Calculated properties

Calculations on Ir(acac)(cod) + CH3CH2I → Ir(C2H5)(acac)(cod)I (gas phase, oxidative addition) (acac: acetylacetonate, cod: 1,5-cyclooctadiene) with ωB97X-D3(BJ) yield a C–I distance in the product (broken bond) of 3.23 Å, a MBO(C···I) for the cleaved bond in the product of 0.03, a length of the newly formed Ir–C bond in the product of 2.14 Å, a BO_Mayer(Ir–C) of the new bond in the product of 0.95, a length of the newly formed Ir–I bond in the product of 2.65 Å and a BO_Mayer(Ir–I) of the new bond in the product of 0.89.
With ωB97X-D3(BJ), we obtain for the transition state of the gas-phase oxidative addition Rh(acac)(cod) + CH3CH2I → Rh(C2H5)(acac)(cod)I (singlet path; acac: acetylacetonate, cod: 1,5-cyclooctadiene) a d(C–I) of the breaking bond of 2.51 Å, a Mayer bond order (MBO) of the C–I bond being broken of 0.58, a Rh-C distance (forming bond) of 2.57 Å, a Mayer bond order of the developing rhodium–carbon bond of 0.39, a Rh-I distance (forming bond) of 2.64 Å and a Mayer bond order of the developing rhodium–iodine bond of 0.69.